DFT results

Hf$_{2}$N$_{2}$O (space group C2/c, no. 15)
functional: LDA
remark: doubtful: it includes the strain energy of another functional's geometry
relative energy vs. P2/c ordering: -27.42 meV/atom

LuTaO4 (space group Pnc2)
functional: MACE-MPA-0 (machine-learned potential)
relative energy vs. P2/c ordering: 21.60 meV/atom